| crystal | space group | functional | result | observed |
|---|---|---|---|---|
| yttrium monoaluminate | R-3c | r2SCAN+rVV10 | density 5.43 g/cm³; E_compound − E_competing phases 25 meV/atom; crystal binding energy relative to isolated atoms 7.01 eV/atom | YAlO3 (perovskite, Pnma): density = 5.35 g/cm³ (from unit-cell volume) |
| thallium bismuth ditelluride | R-3m | r2SCAN meta-GGA | density 7.78 g/cm³; E_compound − E_competing phases -40 meV/atom; crystal binding energy relative to isolated atoms 2.58 eV/atom | density = 8.06 g/cm³ (rhombohedral, experimental density) |
| Co4 La1 Y4 | Immm | DFT (PBEsol) | density 6.43 g/cm³; DOS(EF) 0.90 per eV per atom | - |
| Lu3Ru3GeAs2 | P3m1 | r2SCAN meta-GGA | density 9.17 g/cm³; E_compound − E_competing phases 515 meV/atom; crystal binding energy relative to isolated atoms 5.12 eV/atom; DOS(EF) 0.58 per eV per atom | - |
| Al3 Li2 N1 O4 | R-3m | r2SCAN meta-GGA | density 3.56 g/cm³; E_compound − E_competing phases 37 meV/atom; crystal binding energy relative to isolated atoms 5.67 eV/atom | - |
| C2 O7 Ti2 | P-1 | r2SCAN+D4 | density 3.18 g/cm³; E_compound − E_competing phases 98 meV/atom | - |
| Ba1 Mg3 Zn2 | P6/mmm | r2SCAN meta-GGA | density 3.75 g/cm³; E_compound − E_competing phases 24 meV/atom; crystal binding energy relative to isolated atoms 1.82 eV/atom; DOS(EF) 0.61 per eV per atom | - |
| Fr2NaAsI6 | Fm-3m | r2SCAN+rVV10 | density 5.16 g/cm³; E_compound − E_competing phases 43 meV/atom | - |
| Ca1 Mo1 O3 | Pnma | DFT (PBEsol) | density 5.28 g/cm³; DOS(EF) 0.50 per eV per atom | density = 5.171 g/cm³ (perovskite type, X-ray cell volume) |
| Cu4 La1 Ni1 | P-6m2 | r2SCAN meta-GGA | density 8.29 g/cm³; E_compound − E_competing phases -3 meV/atom; crystal binding energy relative to isolated atoms 4.20 eV/atom; DOS(EF) 0.47 per eV per atom | - |
| BaPtCl6 | R-3 | r2SCAN meta-GGA | density 4.06 g/cm³; E_compound − E_competing phases 74 meV/atom; crystal binding energy relative to isolated atoms 3.41 eV/atom | - |
| Ba1 Na2 O4 Si1 | I-42m | r2SCAN meta-GGA | density 4.07 g/cm³; E_compound − E_competing phases 32 meV/atom; crystal binding energy relative to isolated atoms 5.20 eV/atom | - |
| Cd1 Li1 P1 S4 | I-4 | r2SCAN meta-GGA | density 2.80 g/cm³; E_compound − E_competing phases -3 meV/atom; crystal binding energy relative to isolated atoms 3.30 eV/atom | - |
| Cu1 Pt1 Zn1 | Cmmm | r2SCAN meta-GGA | density 13.41 g/cm³; E_compound − E_competing phases 37 meV/atom; crystal binding energy relative to isolated atoms 4.08 eV/atom; DOS(EF) 0.24 per eV per atom | - |
| Au1 Li6 Zn1 | Fm-3m | r2SCAN meta-GGA | density 3.96 g/cm³; E_compound − E_competing phases 52 meV/atom; crystal binding energy relative to isolated atoms 2.00 eV/atom; DOS(EF) 0.34 per eV per atom | - |
| Na2SO3 | P-3 | r2SCAN meta-GGA | density 2.69 g/cm³; E_compound − E_competing phases 69 meV/atom; crystal binding energy relative to isolated atoms 4.08 eV/atom | density = 2.63 g/cm³ (printed as specific gravity), cohesive energy = 2364 kJ/mol (enthalpy of atomisation at 298.15 K) |
| C1 Cl2 Lu2 | R-3m | r2SCAN+D4 | density 7.07 g/cm³; E_compound − E_competing phases -51 meV/atom | - |
| B6 Ba5 Nd6 O23 | R3m | r2SCAN meta-GGA | density 5.62 g/cm³ | - |
| LiNi2Ga3 | P6/mmm | r2SCAN meta-GGA | density 6.21 g/cm³; E_compound − E_competing phases 156 meV/atom; crystal binding energy relative to isolated atoms 3.49 eV/atom; DOS(EF) 0.34 per eV per atom | - |
| barium disulfide | C2/c | r2SCAN meta-GGA | density 3.74 g/cm³; E_compound − E_competing phases -8 meV/atom; crystal binding energy relative to isolated atoms 4.32 eV/atom | density = 3.84 g/cm³ (YbS2 type, single crystal, X-ray density, X-ray diffraction) |
| mercury(II) chromate | Pmn21 | r2SCAN+rVV10 | density 6.26 g/cm³; E_compound − E_competing phases 14 meV/atom; crystal binding energy relative to isolated atoms 3.99 eV/atom | HgCrO4 (P21/c): density = 6.14 g/cm³ |
| As2 Br1 Cl1 Hg4 | Pmma | r2SCAN+rVV10 | density 7.61 g/cm³; E_compound − E_competing phases 29 meV/atom; crystal binding energy relative to isolated atoms 1.79 eV/atom | - |
| Cs1 H1 Li1 N3 O1 | Pnma | r2SCAN meta-GGA | density 2.93 g/cm³; crystal binding energy relative to isolated atoms 3.87 eV/atom | - |
| Zr2PtZn | Fm-3m | r2SCAN meta-GGA | density 9.88 g/cm³; E_compound − E_competing phases 173 meV/atom; crystal binding energy relative to isolated atoms 5.22 eV/atom; DOS(EF) 0.93 per eV per atom | - |